compound, space group, theory, result
rhombohedral Nb6Mg2Ba7O24, R-3m, HSE06 hybrid DFT, calculated energy gap 4.0 eV
monoclinic Ni2Cu14Te15, Pm, DFT (PBEsol), magnetic moment 0.0 μB/atom
Tl2AlF5, P4/mmm, r2SCAN meta-GGA, rigidity modulus 16 GPa; elastic modulus 41 GPa
tetragonal Cd2Pd5Y, I4/mmm, r2SCAN meta-GGA, magnetic moment 0.0 μB/atom